Computed values

Sn5Se2Te3 (space group R-3m) | r²SCAN | formation energy from the elements: -0.31 eV per atom
Cd3ZnS4 (space group P-43m), +0.5% biaxial strain in the (001) plane | PBEsol | lowest ω_opt(Γ) (< 0 if imaginary): 53.55 cm⁻¹